Calculated properties

SiH3(NMe2) adsorbed on chlorinated monoclinic HfO2(-111), with 2.3 terminal Cl and 6.9 bridging Cl per nm², coverage 0.76 per nm², intact by RPBE-D3//r2SCAN+rVV10 (remark: not checked against measurements) -> adsorption energy, negative when adsorption is favourable -0.43 eV
hexafluoroacetylacetone (enol) adsorbed on fluorinated α-Al2O3(0001), with 15.3 bridging F per nm², coverage 0.73 per nm², intact by ωB97M-V//r2SCAN+rVV10 (remark: not checked against measurements) -> adsorption energy, negative when adsorption is favourable -0.56 eV